Q: What does DFT-r2SCAN give for K2Ti5Te8 [Pm] (remark: the magnetic order is undecided)?
A: The net magnetic moment μ is 0.40 Bohr magnetons per atom.